DFT results

Crystal & Symmetry & System & Method & Remark & Result \\
\hline
ordered Cs$_{0.25}$Rb$_{0.75}$NaSe$_{0.5}$Te$_{0.5}$ & I4mm, no. 107 & - & DFT (r2SCAN) & - & highest zone-centre vibration of the computed cell 205.2 cm⁻¹; energy of mixing from Rb2Na2SeTe and Cs2Na2SeTe in the P4mm structure 1.024 meV/atom \\
BrI2LiNa2 & Cmcm, #63 & - & DFT (PBEsol) & - & elastic Debye temperature 187.1 K \\
NbPd$_{2}$Al$_{3}$ & P4/mmm, no. 123 & - & PET-OMAD-S (machine-learned potential) & - & elastic constant C44 93.78 GPa; Poisson's ratio (Hill average) 0.345; longitudinal speed of sound in a polycrystal 5.529 km/s; transverse speed of sound in a polycrystal 2.687 km/s; elastic Debye temperature 365.6 K \\
Mo$_{3}$S$_{4}$SeTe & Cm, no. 8 & - & GFN1-xTB (tight binding) & doubtful: it relaxed to a cell whose proportions differ from the given one's by over 8% & electron effective mass 1.00 m_e \\
RhSi$_{2}$ & Fm-3m, no. 225 & - & hybrid DFT (HSE06) & - & density of states within about 0.4 eV of the Fermi level 0.231 states/eV per atom \\
Ag$_{2}$ZnGeTe$_{4}$ & I-42m, no. 121 & - & rev-vdW-DF2 & - & volume 31.8 Å³/atom \\
MgIr$_{3}$ & Imm2, no. 44 & -2.25% biaxial strain parallel to (001) & HSEsol & - & calculated band gap 0.00 eV \\
RuSn$_{4}$P$_{4}$ & P1, no. 1 & - & rev-vdW-DF2 & - & hole mass (harmonic mean over directions) 0.917 m_e \\
LiH$_{2}$I & Pmmn, no. 59 & - & r2SCAN+D3(BJ) & - & lowest optical phonon at the zone centre (negative if imaginary) -174.5 cm⁻¹ \\
InGa5P3Bi3 & P3m1 & - & optPBE-vdW & - & calculated band gap 0.00 eV \\
Hf$_{2}$CuAl & Amm2, no. 38 & - & hybrid DFT (HSE06) & without LO-TO splitting & highest zone-center phonon 346 cm-1 \\
AlCl6Cs2K & Fm-3m, #225 & - & DFT (PBEsol) & - & lowest optical phonon at the zone centre (negative if imaginary) 13.44 cm⁻¹; mean electronic relative permittivity 2.786; long-wavelength refractive index (mean over directions) 1.669; birefringence (extraordinary less ordinary index) 0.000 \\
ordered In$_{0.5}$Ga$_{0.25}$Al$_{0.25}$Sb & I-4, no. 82 & - & DFT (LDA) & - & volume 30.7 Å³/atom \\
SrIrFeB$_{2}$ & I-4m2, no. 119 & - & DFT (PBEsol) & - & magnetic moment 0.09 μB/atom \\
Ba$_{3}$Ti$_{2}$SnO$_{9}$ & P-3m1, no. 164 & - & rigid-ion Morse (force field) & - & shear modulus (Hill average) 88.29 GPa; Young's modulus (Hill average) 223.6 GPa; elastic constant C11 296.5 GPa; elastic constant C12 101.2 GPa; elastic constant C13 80.76 GPa; elastic constant C33 317.8 GPa \\
ordered Ga$_{0.5}$Al$_{0.5}$BN$_{2}$ & R3m, no. 160 & - & DFT (r2SCAN) & - & volume 8.4 Å³/atom \\